With ωB97M-V//r2SCAN+rVV10, we obtain for BuOH adsorbed on dried amorphous SiO2, with strained, exposed Si and 1.4 free OH per nm² (non-dissociative adsorption, θ = 0.69 nm⁻²) (remark: the same calculation in r2SCAN+rVV10 missed its lab check; one small patch, and a learned potential made the glass; the surface is metastable, as it has a lower form) a ΔE_ads (negative means binding) of -1.65 eV.
Calculations on Hf(NEt2)4 adsorbed on Si(100)-(2×1), with one Cl on each dimer atom (coverage 0.42 per nm², intact) with HSE06-D3//r2SCAN+rVV10 (remark: not checked against measurements; the gap nearly closes, so it's sensitive to the cell and method) yield a ΔE_ads (negative means binding) of -0.78 eV.
With HSE06-D3//r2SCAN+rVV10, we obtain for MnCp2 adsorbed on hydroxylated α-Al2O3(0001), with 15.3 bridging OH per nm² (non-dissociative adsorption, θ = 0.73 nm⁻²) (remark: not checked against measurements) a ΔE_ads (negative means binding) of -0.80 eV.
Calculations on Ru(PhEt)(chd) adsorbed on Ru(10-11) (PhEt: ethylbenzene, chd: 1,3-cyclohexadiene) with rev-vdW-DF2 (remark: this method missed its lab check) yield a binding energy to the surface (negative if bound) of -2.16 eV and a formation energy with Ru(s), CH4(g) and H2(g) as reference states of 12.69 eV.
Calculations on BuOH adsorbed on hydroxylated monoclinic HfO2(-111), with 2.3 terminal OH and 2.3 bridging OH per nm² (coverage 0.76 per nm², intact) with ωB97M-V//r2SCAN+rVV10 (remark: not checked against measurements) yield a ΔE_ads (negative means binding) of -1.66 eV.